Compound & Space group & Theory & Result \\
\hline
MnPt$_{2}$Al$_{4}$ & No. 166 & SOGGA & net magnetic moment μ 0.3 μ_B/atom \\
Sc$_{3}$TlO & No. 221 & MACE-MPA-0 (machine-learned potential) & bulk modulus K 96 GPa \\